First-principles data

EV93 predicts that TaZrYO6 in P4_2nm, #102 (using the ScZrTaO6 cell parameters) has a calculated min. direct gap of 3.934 eV.
GFN1-xTB (tight binding) gives SnSi4C5 in Imm2, #44 a calculated min. direct gap of 1.828 eV.